transition-state theory on ωB97M-V//r2SCAN+rVV10 predicts that the reaction Ru(tmm)(CO)3 → Ru(tmm)(CO)2* + CO (Ru(tmm)(CO)3 = tricarbonyl(trimethylenemethane)ruthenium) at a full inhibitor layer of aniline (bound by aniline → C6H6N* + H*; 1.7 per nm²), less one molecule per cell, on clean, unfunctionalized surface of amorphous HfO$_{2}$ (10 Pa gas pressure, 1.19 nm² cell) (remark: not checked against measurements; one patch of a glass that a learned potential made; the reference layer relaxed to a lower form; with estimated vibrations) has a log10 of the net rate per site in s⁻¹ at 150 °C, for this reaction in the absence of competing ones of -1.7, a log10 of the net rate per site in s⁻¹ at 250 °C, for this reaction in the absence of competing ones of -1.5 and a log10 of the net rate per site in s⁻¹ at 350 °C, for this reaction in the absence of competing ones of -1.4.
optB88-vdW//r2SCAN+rVV10 predicts that the reaction SiC3H9* + Cl* → SiC2H6Cl* + CH3* at a full inhibitor layer of chlorotrimethylsilane (bound by SiMe3Cl → SiC3H9* + Cl*; 2.2 per nm²) on bare TiN(100) surface (1.78 nm² of surface per supercell) (remark: r2SCAN+rVV10 missed its lab check on layers' densities and losses) has an activation barrier of 0.95 eV.